First-principles data

Compound & Case & Method & Remark & Result \\
\hline
gas-phase reaction GaCp3 + H2O → GaCp2(OH) + CpH & - & PBE0-D3(BJ) & not checked against measurements; the barrier from the reactants' complex may be much higher & activation enthalpy at 298 K (one step, from separated reactants) 6.1 kJ/mol; activation entropy at 298 K and 1 bar (one step, from separated reactants) -164 J/(mol K) \\
the gas-phase reaction HfCl3(OMe) → HfHCl3 + HCHO & - & PBE0-D3(BJ) & not checked against measurements; the saddle lies below the separated products & activation enthalpy at 298 K (one step) 259.0 kJ/mol; activation entropy at 298 K and 1 bar (one step) 3 J/(mol K) \\
gas-phase protolysis CoCp(CO)2 + HCl → CoCl(CO)2 + CpH & - & PW6B95-D3(BJ)//ωB97X-D3(BJ) & the same calculation in ωB97M-V missed its lab check on activation energies & activation enthalpy at 298 K (from separated reactants, singlet path) 113.2 kJ/mol \\
the gas-phase reaction Nb(NEtMe)5 + NH3 → Nb(NH2)(NEtMe)4 + HNEtMe & - & ωB97M-V//PBE0-D3(BJ) & not checked against measurements; the barrier from the reactants' complex may be much higher & activation enthalpy at 298 K (one step, from separated reactants) 31.8 kJ/mol; Gibbs energy of activation at 298 K and 1 bar (one step, from separated reactants) 82 kJ/mol; Gibbs energy of activation at 500 K and 1 bar (one step, from separated reactants) 115 kJ/mol; Gibbs energy of activation at 700 K and 1 bar (one step, from separated reactants) 148 kJ/mol \\
the gas-phase protolysis SiCl(CH3)3 + HCOOH → SiCl(CH3)2(OCHO) + CH4 & - & ωB97M-V//ωB97X-D3(BJ) & this method missed its lab check on activation energies & activation enthalpy at 298 K (from separated reactants, singlet path) 147.8 kJ/mol \\
the gas-phase reaction HfCl4 + H2O → HfCl3(OH) + HCl & - & ωB97M-V//PBE0-D3(BJ) & not checked against measurements; the barrier from the reactants' complex may be much higher & activation enthalpy at 298 K (one step, from separated reactants) 12.3 kJ/mol; Gibbs energy of activation at 298 K and 1 bar (one step, from separated reactants) 51 kJ/mol; Gibbs energy of activation at 500 K and 1 bar (one step, from separated reactants) 78 kJ/mol; Gibbs energy of activation at 700 K and 1 bar (one step, from separated reactants) 105 kJ/mol \\
gas-phase reaction Al(CH3CH(CH2)CH3)2(CH2CHCH2) → AlH(CH3CH(CH2)CH3)(CH2CHCH2) + CH3C(CH2)CH3 & - & r2SCAN+rVV10//PBE0-D3(BJ) & the same calculation in ωB97M-V missed its lab check on main-group barriers; the saddle lies below the separated products; a bond opens before this saddle, over an unknown barrier & activation enthalpy at 298 K (one step) 101.8 kJ/mol \\
gas-phase reaction ZrEt(OMe)3 → ZrH(OMe)3 + C2H4 & - & PBE0-D3(BJ) & not checked against measurements & activation enthalpy at 298 K (one step) 137.4 kJ/mol; activation entropy at 298 K and 1 bar (one step) -16 J/(mol K) \\
gas-phase reaction AlMe2(iBu) → AlHMe2 + Me2C=CH2 & - & CCSD(T)//PBE0-D3(BJ) & the same calculation in ωB97M-V missed its lab check & activation enthalpy at 298 K (one step) 108.9 kJ/mol \\
gas-phase reaction Sc(MeCp)3 → Sc(cyclo[C(CH2)CHCHCHCH])(MeCp) + MeCpH & MeCpH: 1-methylcyclopentadiene & rev-vdW-DF2//PBE0-D3(BJ) & the same calculation in ωB97M-V missed its lab check on main-group barriers; the saddle lies below the separated products; a bond opens before this saddle, over an unknown barrier & activation enthalpy at 298 K (one step) 136.3 kJ/mol \\
gas-phase reaction Te(tBu)2 + H2O → Te(tBu)(OH) + isobutane & - & CCSD(T)//PBE0-D3(BJ) & not checked against measurements; the barrier from the reactants' complex may be much higher & activation enthalpy at 298 K (one step, from separated reactants) 243.1 kJ/mol \\
gas-phase protolysis Rh(acac)3 + HCl → Rh(acac)2Cl + Hacac & Hacac: acetylacetone (enol), acac: acetylacetonate & PBE0-D3(BJ)//ωB97X-D3(BJ) & the same calculation in ωB97M-V missed its lab check on activation energies & activation enthalpy at 298 K (from separated reactants, singlet path) 91.3 kJ/mol \\
the gas-phase abstraction Ru(dmbd)(CO)3 + NH2 → Ru(CH3C(CH2)C(CH2)CH2)(CO)3 + NH3 & dmbd: 2,3-dimethylbutadiene & PW6B95-D3(BJ)//ωB97X-D3(BJ) & the same calculation in ωB97M-V missed its lab check on activation energies & activation enthalpy at 298 K (from separated reactants, doublet path) 16.7 kJ/mol \\
the gas-phase reaction SiMe3(NEt2) → SiMe3(NHEt) + C2H4 & - & r2SCAN-D4//PBE0-D3(BJ) & not checked against measurements & activation enthalpy at 298 K (one step) 267.4 kJ/mol \\
the gas-phase oxidative addition RhCl(PF3) + H2O → RhH(OH)Cl(PF3) & - & PW6B95-D3(BJ)//ωB97X-D3(BJ) & the same calculation in ωB97M-V missed its lab check on activation energies & activation enthalpy at 298 K (from separated reactants, singlet path) 26.9 kJ/mol \\
gas-phase reaction GeMe4 + H2O → GeMe3(OH) + CH4 & - & ωB97M(2)//PBE0-D3(BJ) & not checked against measurements; the barrier from the reactants' complex may be much higher & activation enthalpy at 298 K (one step, from separated reactants) 211.3 kJ/mol \\
gas-phase reaction WCl5 + Si(OOH)(OSiH3)3 → W(OOSi(OSiH3)3)Cl4 + HCl & second reactant: a molecular model of a hydroperoxide; surface modeled: silica & r2SCAN-D4//ωB97X-D3(BJ) & not checked against measurements; strong spin-orbit coupling is left out & activation enthalpy at 298 K (from separated reactants, doublet path) -12.5 kJ/mol \\
gas-phase abstraction from SiH$_{3}$N(CH$_{3}$)$_{2}$ by CH$_{3}$ to form SiH$_{2}$N(CH$_{3}$)$_{2}$ and CH$_{4}$ & - & PW6B95-D3(BJ)//ωB97X-D3(BJ) & the same calculation in ωB97M-V missed its lab check on activation energies & activation enthalpy at 298 K (from separated reactants, doublet path) 19.0 kJ/mol \\
gas-phase reaction B(tBu)Cl2 → BHCl2 + Me2C=CH2 & - & ωB97M-V//PBE0-D3(BJ) & this method missed its lab check & activation enthalpy at 298 K (one step) 167.8 kJ/mol; Gibbs energy of activation at 298 K and 1 bar (one step) 173 kJ/mol; Gibbs energy of activation at 500 K and 1 bar (one step) 177 kJ/mol; Gibbs energy of activation at 700 K and 1 bar (one step) 181 kJ/mol \\
the gas-phase reaction SiH3(NEtMe) → SiH2 + HNEtMe & - & ωB97M-V//PBE0-D3(BJ) & not checked against measurements & activation enthalpy at 298 K (one step) 274.0 kJ/mol; Gibbs energy of activation at 298 K and 1 bar (one step) 276 kJ/mol; Gibbs energy of activation at 500 K and 1 bar (one step) 276 kJ/mol; Gibbs energy of activation at 700 K and 1 bar (one step) 277 kJ/mol \\
gas-phase reaction CH3CH(CH3)OH → CH3CHCH2 + H2O & - & PBE0-D3(BJ) & the same calculation in ωB97M-V missed its lab check on main-group barriers & activation enthalpy at 298 K (one step) 260.1 kJ/mol; activation entropy at 298 K and 1 bar (one step) 1 J/(mol K) \\
gas-phase silylation Si(CH3)3(N(CH3)2) + SiH4 → CH3N(CH3)Si(CH3)2SiH3 + CH4 & - & PBE0-D3(BJ)//ωB97X-D3(BJ) & not checked against measurements & activation enthalpy at 298 K (from separated reactants, singlet path) 275.4 kJ/mol \\
gas-phase reaction ZrCl3(O2CH) → ZrHCl3 + CO2 & - & ωB97M(2)//PBE0-D3(BJ) & not checked against measurements; the saddle lies below the separated products & activation enthalpy at 298 K (one step) 174.0 kJ/mol \\
gas-phase reaction Al(CH3CH(CH2)CH3)2(iPr-amd) → Al(CH3CH(CH2)CH3)(iPr-amd)(CH3) + CH3CHCH2 & iPr-amd: N,N'-diisopropylacetamidinate & r2SCAN+rVV10//PBE0-D3(BJ) & the same calculation in ωB97M-V missed its lab check on main-group barriers & activation enthalpy at 298 K (one step) 214.1 kJ/mol \\
the gas-phase reaction Pb(NMe2)4 → PbH(NMe2)3 + MeN=CH2 & - & PBE0-D3(BJ) & not checked against measurements & activation enthalpy at 298 K (one step) 121.6 kJ/mol; activation entropy at 298 K and 1 bar (one step) 34 J/(mol K) \\
gas-phase reaction Ta(NMe2)5 + H2 → TaH(NMe2)4 + HNMe2 & - & ωB97M(2)//PBE0-D3(BJ) & not checked against measurements & activation enthalpy at 298 K (one step, from separated reactants) 90.9 kJ/mol \\
the gas-phase reaction YH3 + H2O → YH2(OH) + H2 & - & ωB97M-V//PBE0-D3(BJ) & not checked against measurements; the reactants first form a complex; the barrier from the reactants' complex may be much higher & activation enthalpy at 298 K (one step, from separated reactants) -108.7 kJ/mol; Gibbs energy of activation at 298 K and 1 bar (one step, from separated reactants) -69 kJ/mol; Gibbs energy of activation at 500 K and 1 bar (one step, from separated reactants) -42 kJ/mol; Gibbs energy of activation at 700 K and 1 bar (one step, from separated reactants) -15 kJ/mol \\
the gas-phase silylation MoO2F2 + SiH4 → MoO2(SiH3)F + HF & - & PBE0-D3(BJ)//ωB97X-D3(BJ) & not checked against measurements & activation enthalpy at 298 K (from separated reactants, singlet path) 149.1 kJ/mol \\
the gas-phase reaction Al(CH3)ClI → AlCl + CH3I & - & rev-vdW-DF2//PBE0-D3(BJ) & the same calculation in ωB97M-V missed its lab check on main-group barriers & activation enthalpy at 298 K (one step) 338.6 kJ/mol \\
gas-phase reaction ZnMe(OiPr) → ZnMe(OH) + propene & - & ωB97M(2)//PBE0-D3(BJ) & not checked against measurements & activation enthalpy at 298 K (one step) 255.3 kJ/mol \\
the gas-phase silylation RuCl2(CO)3 + Si2H6 → Ru(SiH3)Cl(CO)3 + SiH3Cl & - & ωB97M-V//ωB97X-D3(BJ) & not checked against measurements & activation enthalpy at 298 K (from separated reactants, singlet path) -36.4 kJ/mol \\
gas-phase reaction BiH2(vinyl) → BiH3 + C2H2 & - & r2SCAN-D4//ωB97M-V & not checked against measurements; a lower saddle may have been missed & activation enthalpy at 298 K (one step) 260.1 kJ/mol \\